formula  symmetry  theory  result
Ba3TaTi2O9 (barium tantalum titanium oxide)  P-3m1  PBE  lattice constant a 5.739 Å; lattice constant c 7.035 Å
In2GaAl3N6 (indium gallium aluminum nitride)  Cm  PBEsol  lattice constant a 12.01 Å; lattice constant b 3.246 Å; lattice constant c 7.731 Å